## Gd3ZrO (space group Pm-3m)
r²SCAN results
partial DOS of Gd 5d states at E_F per eV and Gd atom: 0.76
partial DOS of Gd 4f states at E_F per eV and Gd atom: 0.050
partial DOS of Zr 4d states at E_F per eV and Zr atom: 1.36
partial DOS of O 2p states at E_F per eV and O atom: 0.050

## monoclinic AgZn5Al4 (space group C2/m, #12)
r²SCAN results
partial DOS of Ag 4d states at E_F per eV and Ag atom: 0.063
partial DOS of Zn 3d states at E_F per eV and Zn atom: 0.011
partial DOS of Al 3p states at E_F per eV and Al atom: 0.26

## cubic Y6Al2N (space group Fm-3m, #225)
r²SCAN results
partial DOS of Y 4d states at E_F per eV and Y atom: 1.09
partial DOS of Al 3p states at E_F per eV and Al atom: 0.14
partial DOS of N 2p states at E_F per eV and N atom: 0.15

## orthorhombic SrCa14Y (space group Amm2, #38)
r²SCAN results
partial DOS of Sr 4d states at E_F per eV and Sr atom: 0.67
partial DOS of Ca 3d states at E_F per eV and Ca atom: 0.51
partial DOS of Y 4d states at E_F per eV and Y atom: 1.42

## hexagonal Ba2LaZn6 (space group P6/mmm, #191)
r²SCAN results
partial DOS of Ba 5d states at E_F per eV and Ba atom: 1.50
partial DOS of La 5d states at E_F per eV and La atom: 2.37
partial DOS of La 4f states at E_F per eV and La atom: 0.19
partial DOS of Zn 3d states at E_F per eV and Zn atom: 0.008

## tetragonal CaRu2SiP (space group I4mm, #107)
r²SCAN results
partial DOS of Ca 3d states at E_F per eV and Ca atom: 0.42
partial DOS of Ru 4d states at E_F per eV and Ru atom: 0.69
partial DOS of Si 3p states at E_F per eV and Si atom: 0.22
partial DOS of P 3p states at E_F per eV and P atom: 0.22

## hexagonal CaZrNi2As2 (space group P63/mmc, #194)
r²SCAN results
partial DOS of Ca 3d states at E_F per eV and Ca atom: 0.22
partial DOS of Zr 4d states at E_F per eV and Zr atom: 0.71
partial DOS of Ni 3d states at E_F per eV and Ni atom: 0.33
partial DOS of As 4s states at E_F per eV and As atom: 0.005
partial DOS of As 4p states at E_F per eV and As atom: 0.14

## monoclinic Mo2As3P (space group Cm, #8)
r²SCAN results
partial DOS of Mo 4d states at E_F per eV and Mo atom: 0.49
partial DOS of As 4s states at E_F per eV and As atom: 0.023
partial DOS of As 4p states at E_F per eV and As atom: 0.11
partial DOS of P 3p states at E_F per eV and P atom: 0.10

## orthorhombic CaPdAl (space group Pnma, #62)
r²SCAN results
partial DOS of Ca 3d states at E_F per eV and Ca atom: 0.30
partial DOS of Pd 4d states at E_F per eV and Pd atom: 0.16
partial DOS of Al 3p states at E_F per eV and Al atom: 0.59

## UNH (space group R-3m)
r²SCAN results
partial DOS of U 6d states at E_F per eV and U atom: 0.079
partial DOS of U 5f states at E_F per eV and U atom: 1.19
partial DOS of N 2p states at E_F per eV and N atom: 0.029
partial DOS of H 1s states at E_F per eV and H atom: 0.005

## NbV5Mo4 (space group P4/mmm)
r²SCAN results
partial DOS of Nb 4d states at E_F per eV and Nb atom: 0.87
partial DOS of V 3d states at E_F per eV and V atom: 0.91
partial DOS of Mo 4d states at E_F per eV and Mo atom: 0.53

## monoclinic Eu2VO4 (space group C2/m, #12)
r2SCAN+U results
partial DOS of Eu 5d states at E_F per eV and Eu atom: 0.037
partial DOS of Eu 4f states at E_F per eV and Eu atom: 3.07
partial DOS of V 3d states at E_F per eV and V atom: 0.88
partial DOS of O 2p states at E_F per eV and O atom: 0.12

## orthorhombic Ba3Rh3In (space group Cmcm, #63)
r²SCAN results
partial DOS of Ba 5d states at E_F per eV and Ba atom: 0.34
partial DOS of Rh 4d states at E_F per eV and Rh atom: 0.55
partial DOS of In 5s states at E_F per eV and In atom: 0.081
partial DOS of In 5p states at E_F per eV and In atom: 0.42

## tetragonal MgV4Rh5 (space group P4/mmm, #123)
r²SCAN results
partial DOS of V 3d states at E_F per eV and V atom: 1.16
partial DOS of Rh 4d states at E_F per eV and Rh atom: 0.40

## SrZn5 (space group Pnma)
r²SCAN results
partial DOS of Sr 4d states at E_F per eV and Sr atom: 0.76
partial DOS of Zn 3d states at E_F per eV and Zn atom: 0.007

## Y5NiCu4 (space group P4/mmm)
r²SCAN results
partial DOS of Y 4d states at E_F per eV and Y atom: 0.73
partial DOS of Ni 3d states at E_F per eV and Ni atom: 0.55
partial DOS of Cu 3d states at E_F per eV and Cu atom: 0.10

## monoclinic Ag4Au3 (space group C2/m, #12)
r²SCAN results
partial DOS of Ag 4d states at E_F per eV and Ag atom: 0.038
partial DOS of Au 5d states at E_F per eV and Au atom: 0.066

## Cu3Ti4O12 (space group Im-3)
r²SCAN results
partial DOS of Cu 3d states at E_F per eV and Cu atom: 0.52
partial DOS of Ti 3d states at E_F per eV and Ti atom: 0.20
partial DOS of O 2p states at E_F per eV and O atom: 0.17

## tetragonal Er11In6Ge4 (space group I4/mmm, #139)
r²SCAN results
partial DOS of Er 5d states at E_F per eV and Er atom: 0.43
partial DOS of In 5s states at E_F per eV and In atom: 0.019
partial DOS of In 5p states at E_F per eV and In atom: 0.38
partial DOS of Ge 4s states at E_F per eV and Ge atom: 0.003
partial DOS of Ge 4p states at E_F per eV and Ge atom: 0.13

## monoclinic Bi3Te4 (space group C2/m, #12)
r2SCAN+rVV10 results
partial DOS of Bi 6s states at E_F per eV and Bi atom: 0.007
partial DOS of Bi 6p states at E_F per eV and Bi atom: 0.61
partial DOS of Te 5s states at E_F per eV and Te atom: 0.045
partial DOS of Te 5p states at E_F per eV and Te atom: 0.13

## monoclinic cerium disulfide
r²SCAN results
partial DOS of Ce 5d states at E_F per eV and Ce atom: 0.002
partial DOS of Ce 4f states at E_F per eV and Ce atom: 0.082
partial DOS of S 3p states at E_F per eV and S atom: 0.001

## tetragonal YZr2Ga9 (space group P4/mmm, #123)
r²SCAN results
partial DOS of Y 4d states at E_F per eV and Y atom: 0.26
partial DOS of Zr 4d states at E_F per eV and Zr atom: 0.45
partial DOS of Ga 4s states at E_F per eV and Ga atom: 0.087
partial DOS of Ga 4p states at E_F per eV and Ga atom: 0.18

## monoclinic V2CuAl (space group P21/m, #11)
r²SCAN results
partial DOS of V 3d states at E_F per eV and V atom: 0.81
partial DOS of Cu 3d states at E_F per eV and Cu atom: 0.084
partial DOS of Al 3p states at E_F per eV and Al atom: 0.20

## orthorhombic YRh2Pd3 (space group Cmmm, #65)
r²SCAN results
partial DOS of Y 4d states at E_F per eV and Y atom: 0.21
partial DOS of Pd 4d states at E_F per eV and Pd atom: 0.53
partial DOS of Rh 4d states at E_F per eV and Rh atom: 1.31